DFT results

| Formula | Symmetry | Case | Method | Electronic density of states near the Fermi level (within about 0.4 eV) [states/eV per atom] |
|---|---|---|---|---|
| Al5PdY | P4/mmm | neutral palladium-site vacancy (V_Pd), 28-atom host supercell | SCAN | 0.310 |